First-principles data

r2SCAN meta-GGA gives Ni3CrTe4 (#215) a formation energy of -0.17 eV/atom.
r2SCAN+rVV10 predicts that Y3Pd5 (#189) has a formation energy of -0.89 eV/atom.